Calculated properties

## gaseous ethylbenzene (PhEt), C atom (bonded to H and 2 C; the 3rd highest in binding energy of 3 such; one of 2 alike), molecule in vacuo
r²SCAN on r²SCAN+rVV10 geometries results
Bader charge on C in the ground state: 0.00 e
final-state partial charge on C from Bader analysis, including the charge of the core hole: -1.23 e